DFT results

Calculations on the product complex of the gas-phase silylation Co(Me-amd)2 + Si2H6 → Co(Me-amd)(SiH3) + SiH3N(C(CH3)(NCH3))(CH3) (quartet; Me-amd: N,N'-dimethylacetamidinate) with ωB97M-V//ωB97X-D3(BJ) (remark: not checked against measurements) yield an enthalpy relative to the separated reactants at 298 K of -36.5 kJ/mol.